## Li₂CaSi [P4/mmm]
SevenNet-l3i5 (machine-learned potential) results
elastic modulus C44: 13.52 GPa
Poisson's ratio from the Hill-averaged bulk and shear moduli: 0.357

## In₃SbP₂ [I4̄m2]
GGA-PBE results
remark: doubtful
elastic modulus C44: 30.42 GPa
Poisson's ratio from the Hill-averaged bulk and shear moduli: 0.323
empirical-model Hv: 3.007 GPa
polycrystalline longitudinal sound velocity: 3.928 km s⁻¹
vt (polycrystal): 2.009 km s⁻¹
elastic Debye temperature θD: 216.6 K

## HfZrGeSiO₈ [I4̄]
GGA-PBEsol results
elastic modulus C44: 79.57 GPa
highest Γ-point phonon frequency of the simulation cell: 840.9 cm-1
excess enthalpy over a mechanical mixture of I4̄ Zr₂GeSiO₈ and I4̄ Hf₂GeSiO₈: -0.022 meV atom⁻¹
Poisson's ratio from the Hill-averaged bulk and shear moduli: 0.318
polycrystalline longitudinal sound velocity: 7.312 km s⁻¹
vt (polycrystal): 3.780 km s⁻¹

## BiSbSe₃ [R3m]
SevenNet-l3i5+D3(BJ) (machine-learned potential) results
elastic modulus C44: 23.91 GPa

## ZnSnAsSb [R3m]
PET-MAD-S 1.6 (machine-learned potential) results
elastic modulus C44: 19.86 GPa

## NaTiNBr [R3m]
MACE-MPA-0 (machine-learned potential) results
elastic modulus C44: 26.42 GPa

## HfTi₂N₃ [P3̄m1]
SevenNet-l3i5 (machine-learned potential) results
elastic modulus C44: 152.8 GPa

## Cd2HgS2Te [P3m1]
GGA-PBEsol results
elastic modulus C44: 12.60 GPa
Poisson's ratio from the Hill-averaged bulk and shear moduli: 0.372
polycrystalline longitudinal sound velocity: 3.424 km s⁻¹
vt (polycrystal): 1.545 km s⁻¹
elastic Debye temperature θD: 171.4 K

## ordered InSe₀.₅S₀.₅ [P3̄m1]
SevenNet-0+D3(BJ) (machine-learned potential) results
elastic modulus C44: 8.10 GPa

## CoNiCu₂ [I4̄m2]
EAM (force field) results
elastic modulus C44: 102.9 GPa
Poisson's ratio from the Hill-averaged bulk and shear moduli: 0.298
polycrystalline longitudinal sound velocity: 5.145 km s⁻¹
vt (polycrystal): 2.760 km s⁻¹
elastic Debye temperature θD: 408.0 K

## NiCuAl₃ [P3m1]
SevenNet-l3i5 (machine-learned potential) results
elastic modulus C44: 40.78 GPa
Poisson's ratio from the Hill-averaged bulk and shear moduli: 0.333
polycrystalline longitudinal sound velocity: 6.352 km s⁻¹
vt (polycrystal): 3.181 km s⁻¹
elastic Debye temperature θD: 437.1 K

## GaBP₂ [R3m]
GGA-PBE results
elastic modulus C44: 71.86 GPa

## La₂YAlO₆ [R3̄]
MACE-MPA-0 (machine-learned potential) results
elastic modulus C44: 40.04 GPa
Poisson's ratio from the Hill-averaged bulk and shear moduli: 0.343

## AuCuSb₂ [P3̄m1]
PET-OMat-S (machine-learned potential) results
elastic modulus C44: 18.81 GPa
Poisson's ratio from the Hill-averaged bulk and shear moduli: 0.390
polycrystalline longitudinal sound velocity: 3.278 km s⁻¹
vt (polycrystal): 1.393 km s⁻¹
elastic Debye temperature θD: 167.2 K

## ordered InTe₀.₅Se₀.₅ [R3m]
MACE-MPA-0+D3(BJ) (machine-learned potential) results
elastic modulus C44: 9.84 GPa
Poisson's ratio from the Hill-averaged bulk and shear moduli: 0.262

## CdTl₂In₂As₄Se [R3m]
MACE-MPA-0+D3(BJ) (machine-learned potential) results
elastic modulus C44: 11.73 GPa
highest Γ-point phonon frequency of the simulation cell: 215.8 cm-1
excess enthalpy over a mechanical mixture of R3m CdIn₄As₄Se and R3m CdTl₄As₄Se: -1.602 meV atom⁻¹